{"formula": "Y2ScAlN4", "sg": "C2/m", "xc": "r²SCAN+SOC", "theoretical width of the largest electronic gap close to EF [eV]": 0.700, "theoretical E_gap (HOMO-LUMO) [eV]": 0.700}
{"formula": "chalcopyrite SnCdAs2", "case": "substitutional Rh impurity at the Sn site (Rh_Sn), 1/8 substitution", "xc": "vdW-DF", "remark": "doubtful: it includes the strain energy of another functional's geometry", "substitution energy [eV]": 1.0}
{"formula": "Fe3Si", "sg": "Fm-3m", "case": "Au substituting for Fe (next to 8 Fe), 1 in 24", "xc": "r²SCAN", "cell length a [Å]": 5.670, "doped-site bond distance d_avg, averaged over the 8 nearest neighbours [Å]": 2.504, "per-atom volume change ΔV/V0 [%]": 2.620}
{"formula": "Fe3Y2Si", "sg": "P6_3/mmc", "xc": "PET-OMat-S (machine-learned potential)", "E_f [eV atom⁻¹]": -0.3}
{"formula": "MoCu2Cl6", "case": "2D sheet", "xc": "WC", "work function [eV]": 5.8}
{"formula": "AlRuCa2O6", "sg": "Fm-3m", "xc": "GGA-PBEsol", "remark": "not the ground state; doubtful", "mean atomic volume [Å³ per atom]": 11}
{"formula": "Ba2SiO4(010) surface", "sg": "P2_1/m", "case": "t_film = 14.2 Å", "xc": "HSE12s", "theoretical band gap Eg [eV]": 5.0}
{"formula": "TaPt8", "sg": "I4/mmm", "xc": "r²SCAN", "mean atomic volume [Å³ per atom]": 15}
{"formula": "YPb3", "sg": "Pm-3m", "xc": "LDA (VWN)", "remark": "doubtful", "density of states within about 0.4 eV of the Fermi energy [states/eV per atom]": 0.532}
{"formula": "ZnCdMgO3", "sg": "C2/m", "case": "neutral antisite Cd on the Mg sublattice (Cd_Mg), 36-site supercell", "xc": "HSE", "mean outward NN displacement Δr around the defect [Å]": 0.127, "maximum atomic displacement in the host lattice [Å]": 0.198}
{"formula": "CaBaSb(100) surface", "sg": "P4/nmm", "case": "t_film = 9.9 Å", "xc": "GGA-PBEsol", "γ_surf [J/m^2]": 0.5}
{"formula": "Rh5TiSc2B2", "sg": "P4/mbm", "case": "substitutional C impurity at the B site (C_B), 1/8 substitution", "xc": "r²SCAN", "cell length a [Å]": 9.259, "lattice parameter c [Å]": 3.120, "doped-site bond distance d_avg, averaged over the 6 nearest neighbours [Å]": 2.183, "per-atom volume change ΔV/V0 [%]": -0.124}